DFT results

We ran ωB97X-D3(BJ) on gaseous PhPO3H2⁻ (doublet, anion of: phenylphosphonic acid) (remark: the ion is at best metastable) and found that its shortest P–O bond distance is 1.480 Å, its longest P-O bond is 1.637 Å, its bond distance d(O–H) is 0.965 Å, its bond distance d(P–C) is 1.721 Å, its shortest C–C bond distance is 1.375 Å and its C-C bond length (max.) is 1.457 Å.